With DD-RSH-CAM, we obtain for H_i in ordered GaSb0.5P0.5 [#122] a transition level (1−/1+) above E_v of 0.76 eV and a transition level (1−/1+) below E_c of 0.87 eV.